Task: estimate the r²SCAN with hybrid band edges result for amorphous Al0.7B0.3O1.29N0.14 on GaN (remark: a learned potential made the glass; this method failed a lab check: barrier for electrons).
Answer: electron barrier 3.254 eV

Task: estimate the r²SCAN+rVV10 result for Pnma SrY2O4(001) on Pm-3m Ca3BiN(110).
Answer: work of separation 0.76 J/m², shortest distance across 2.38 Å and interface dipole 0.11 eV

Task: estimate the r²SCAN+rVV10 result for a cubic gold(100)/orthorhombic silicon diselenide (110) stack (remark: this method failed a lab check: work of separation).
Answer: work of separation 0.41 J/m²

Task: estimate the r²SCAN+rVV10 result for a hexagonal cadmium(0001)/orthorhombic gallium(100) stack.
Answer: work of separation 1.04 J/m², shortest distance across 2.81 Å and contact potential -0.54 eV

Task: estimate the HSE06 result for Ge(001)/PtGe₂(100) heterointerface with Ga atoms occupying Ge sites (1.55·10¹⁴ at./cm²) (remark: the contact is strongly strained; an idealized interface; the same calculation in r2SCAN failed its lab check).
Answer: energy relative to the main interface site (in place of Ge, in the interior of Ge) 0.78 eV, energy relative to the main interface site (in place of Ge, in the third atomic layer of Ge) 0.81 eV, energy relative to the main interface site (in place of Ge, in the first atomic layer of PtGe2) 0.00 eV and energy relative to the main interface site (in place of Ge, in the interior of PtGe2) 0.19 eV

Task: estimate the r²SCAN+rVV10 result for Fddd TiSi2(111) on I-42m Zr3GeO8(103).
Answer: shortest distance across 1.69 Å and interface dipole 0.14 eV

Task: estimate the r2SCAN result for the interface between largely disordered Mo₃Ba and a-ZrO₂, with 2 interfacial O atoms per nm² (remark: a learned potential made the glass).
Answer: work function of the parted electrode 2.695 eV and unrelaxed work of separation 2.947 J/m²

Task: estimate the r²SCAN+rVV10 result for a hexagonal terbium(0001)/cubic germanium telluride (111) stack.
Answer: shortest distance across 2.87 Å and interface dipole -0.97 eV

Q: What does dielectric-dependent PBE0 give for amorphous Si0.6Ti0.4O1.71N0.19 on 4H-SiC (remark: a learned potential made the glass)?
A: The computed insulator gap is 6.007 eV.

Task: estimate the r²SCAN+rVV10 with HSE06 band edges result for a rhombohedral aluminum fluoride (112̄0)/cubic gallium antimonide (110) junction.
Answer: valence offset (film less substrate) -7.74 eV and conduction offset (film less substrate) 2.39 eV

Q: What does HSE06 + spin-orbit coupling give for the Zn₀.₃₁₂₅Cd₀.₅Mg₀.₁₈₇₅S/ZnSeTe (Te fraction 0.125) heterojunction on a (001) ZnSe₀.₉₃₇₅Te₀.₀₆₂₅ substrate?
A: The electron barrier from the first layer into the second is 0.342 eV, the hole barrier from the first layer into the second is -1.047 eV, the computed first layer's gap is 2.777 eV and the computed second layer's gap is 2.073 eV.

Q: What does r²SCAN+rVV10 give for an orthorhombic germanium monosulfide (100)/cubic NbRuSb(110) stack?
A: The work of separation is 1.31 J/m², the shortest distance across is 2.41 Å and the interface dipole is -0.07 eV.